| Formula | Symmetry | Theory | Result |
|---|---|---|---|
| Zr6FeSi2 | P-62m | r²SCAN | free-carrier plasma energy without interband screening 2.86 eV; minimum unscreened ħω_p over polarizations 2.31 eV; ħω of the lowest plasmon 17.02 eV; −ε1/ε2 at 633 nm 0.04; solar absorptivity of the opaque material 42 %; daylight transmittance of a 10 nm film 24 % |
| tetragonal SrCu2Sb2O4Se2 | I4/mmm | r²SCAN+rVV10 | free-carrier plasma energy without interband screening 2.75 eV; minimum unscreened ħω_p over polarizations 0.43 eV; ħω of the lowest plasmon 1.64 eV; width of the transparent region above the plasmon frequency 0.00 eV; solar absorptivity of the opaque material 70 %; daylight transmittance of a 10 nm film 84 % |
| rhombohedral SrPdInGa | R3m | r²SCAN | free-carrier plasma energy without interband screening 5.24 eV; minimum unscreened ħω_p over polarizations 3.99 eV; ħω of the lowest plasmon 2.80 eV; width of the transparent region above the plasmon frequency 0.00 eV; −ε1/ε2 at 633 nm 0.65; solar absorptivity of the opaque material 40 % |
| Ca8Mg2Cu | C2/m | r²SCAN | free-carrier plasma energy without interband screening 3.22 eV; minimum unscreened ħω_p over polarizations 3.12 eV; ħω of the lowest plasmon 9.23 eV; −ε1/ε2 at 633 nm 1.5; solar absorptivity of the opaque material 28 %; daylight transmittance of a 10 nm film 59 % |
| monoclinic LaScW2C3 | Cm | r²SCAN | free-carrier plasma energy without interband screening 2.65 eV; minimum unscreened ħω_p over polarizations 1.96 eV; ħω of the lowest plasmon 15.17 eV; −ε1/ε2 at 633 nm 0.01; solar absorptivity of the opaque material 48 %; daylight transmittance of a 10 nm film 36 % |
| tetragonal ZrNiPd2 | P4/mmm | r²SCAN | free-carrier plasma energy without interband screening 2.53 eV; minimum unscreened ħω_p over polarizations 2.46 eV; ħω of the lowest plasmon 9.40 eV; solar absorptivity of the opaque material 41 %; daylight transmittance of a 10 nm film 9 %; hyperbolic spectral bandwidth Δ(ħω) 0.00 eV |
| tetragonal Y5ZnSe4 | I4/m | r²SCAN | free-carrier plasma energy without interband screening 2.55 eV; minimum unscreened ħω_p over polarizations 2.47 eV; ħω of the lowest plasmon 15.50 eV; −ε1/ε2 at 633 nm 0.11; solar absorptivity of the opaque material 54 %; daylight transmittance of a 10 nm film 49 % |
| SrPd3Au9 | C2/m | r²SCAN | free-carrier plasma energy without interband screening 4.76 eV; minimum unscreened ħω_p over polarizations 4.16 eV; −ε1/ε2 at 633 nm 0.32; solar absorptivity of the opaque material 38 %; daylight transmittance of a 10 nm film 32 %; hyperbolic spectral bandwidth Δ(ħω) 0.00 eV |
| rhombohedral LaPd4Zn2Al | R-3m | r²SCAN | free-carrier plasma energy without interband screening 5.04 eV; minimum unscreened ħω_p over polarizations 4.42 eV; ħω of the lowest plasmon 11.51 eV; −ε1/ε2 at 633 nm 1.1; solar absorptivity of the opaque material 31 %; daylight transmittance of a 10 nm film 40 % |
| La2YMg3 | P4/mmm | r²SCAN | free-carrier plasma energy without interband screening 2.81 eV; ħω of the lowest plasmon 10.64 eV; −ε1/ε2 at 633 nm 0.47; solar absorptivity of the opaque material 39 %; daylight transmittance of a 10 nm film 30 %; hyperbolic spectral bandwidth Δ(ħω) 0.00 eV |
| Sr2PtBr | P21/m | r²SCAN+rVV10 | free-carrier plasma energy without interband screening 2.41 eV; minimum unscreened ħω_p over polarizations 1.23 eV; ħω of the lowest plasmon 1.30 eV; width of the transparent region above the plasmon frequency 0.00 eV; solar absorptivity of the opaque material 64 %; daylight transmittance of a 10 nm film 54 % |
| hexagonal Nb2Fe3Rh | P63/mmc | r²SCAN | free-carrier plasma energy without interband screening 2.33 eV; minimum unscreened ħω_p over polarizations 1.87 eV; ħω of the lowest plasmon 9.68 eV; −ε1/ε2 at 633 nm 0.11; solar absorptivity of the opaque material 35 %; daylight transmittance of a 10 nm film 16 % |
| HoMn2 | Fd-3m | r²SCAN | free-carrier plasma energy without interband screening 1.36 eV; ħω of the lowest plasmon 14.10 eV; −ε1/ε2 at 633 nm 0.16; solar absorptivity of the opaque material 45 %; daylight transmittance of a 10 nm film 31 %; mean imaginary part of the interband dielectric function from 800 to 2500 nm 35 |
| orthorhombic Ta2Rh5Ge | Pbam | r²SCAN | free-carrier plasma energy without interband screening 2.59 eV; minimum unscreened ħω_p over polarizations 2.45 eV; ħω of the lowest plasmon 14.65 eV; solar absorptivity of the opaque material 46 %; daylight transmittance of a 10 nm film 16 %; hyperbolic spectral bandwidth Δ(ħω) 0.00 eV |
| tetragonal NbPt5Al | P4/mmm | r²SCAN | free-carrier plasma energy without interband screening 3.20 eV; minimum unscreened ħω_p over polarizations 2.32 eV; ħω of the lowest plasmon 22.08 eV; solar absorptivity of the opaque material 41 %; daylight transmittance of a 10 nm film 11 %; hyperbolic spectral bandwidth Δ(ħω) 0.00 eV |
| tetragonal Mn3Ni4Ga | I4/mmm | r²SCAN | free-carrier plasma energy without interband screening 5.81 eV; minimum unscreened ħω_p over polarizations 5.55 eV; ħω of the lowest plasmon 14.66 eV; −ε1/ε2 at 633 nm 0.02; solar absorptivity of the opaque material 41 %; daylight transmittance of a 10 nm film 31 % |